Simulation summary

r²SCAN run on cubic SrIn2O4 (Fd-3m, no. 227) finished: crystallographic density D_x = 5.96 g/cm3, ΔE vs. competing phases = 60 meV per atom, cohesive energy E_c = 4.75 eV per atom
r²SCAN run on Pt2Cu (Pnma), (203) surface finished: vacuum work function = 5.5 eV
r²SCAN run on orthorhombic Y5Ni2Al3 (Cmcm, no. 63) finished: room-temperature resistivity = 129 μΩ cm
r2SCAN's bands fitted to HSE06's (with spin-orbit coupling) run on rhombohedral ZnGaAsS (R3m, no. 160) finished: E_CBM − E_VBM of the bands used (HSE06+SOC) = 1.81 eV
r2SCAN+rVV10 run on hexagonal Ca3(BO3)P (P63/mmc, no. 194), (0001) slab (remark: may be polar) finished: surface energy γ = 1.3 J/m²
r2SCAN+rVV10 run on Mg2SnSe4 (Pnma) finished: compression modulus = 48 GPa
DD-r2SCANH with spin-orbit coupling run on tetragonal CuGaI4 (P-42c, no. 112) finished: energy by which the lowest direct gap exceeds the band gap with the DD-r2SCANH functional = 0.00 eV
r²SCAN run on cubic Sr3As4O12 (Im-3m, no. 229) finished: formation energy from the elements = -1.8 eV per atom
r²SCAN run on trigonal Fe3Co4Ge2 (P-3m1, no. 164), (01-12) slab finished: surface energy γ = 2.1 J/m²
r²SCAN run on monoclinic Ca8MnFe2N8 (C2/m, no. 12) finished: ω_p,mid/ω_p,max (principal values) = 0.99, solar absorptance α_s (flat surface) = 77 %, light transmittance τ_v of a layer of thickness 10 nm under daylight illumination = 72 %, plasmonic quality factor −ε_1/ε_2 at 633 nm = 0.00, 633 nm reflectivity = 19 %, difference in reflectivity between polarization directions at a wavelength of 633 nm = 8 points
r²SCAN run on tetragonal Fe13Co3 (P4/mmm, no. 123) finished: ω_p,mid/ω_p,max (principal values) = 0.98, solar absorptance α_s (flat surface) = 39 %, light transmittance τ_v of a layer of thickness 10 nm under daylight illumination = 24 %, plasmonic quality factor −ε_1/ε_2 at 633 nm = 0.05, 633 nm reflectivity = 54 %, difference in reflectivity between polarization directions at a wavelength of 633 nm = 1 points
r²SCAN run on NaGaSi2O6 (C2/c), (22-1) surface finished: surface energy γ = 1.1 J/m²